DFT results

* orthorhombic RuAuLaO₄ [Pmc2₁, orthorhombic]: r²SCAN formation energy -1.9 eV per atom
* monoclinic Fe₃CrAs₃ [P2₁/m, monoclinic]: r²SCAN+rVV10 formation energy -0.1 eV per atom
* orthorhombic Ba₂OSe [Pmmn, orthorhombic]: r²SCAN+rVV10 formation energy -2.6 eV per atom
* cubic CoAcO₃ [Pm3̄m, cubic]: r²SCAN formation energy -2.5 eV per atom
* monoclinic CoSrO₂F [P2₁/m, monoclinic]: r²SCAN+U formation energy -2.5 eV per atom
* cubic AgCs₄I₃ [Im3̄m, cubic]: r²SCAN formation energy -1.3 eV per atom
* tetragonal Pd₄Nb₃C₃ [I4/mmm, tetragonal]: r²SCAN formation energy -0.4 eV per atom
* hexagonal potassium cyanide [P6₃mc, hexagonal]: r²SCAN formation energy -0.3 eV per atom [measured: KCN (Fm-3m): formation enthalpy -113 kJ/mol (298 K)]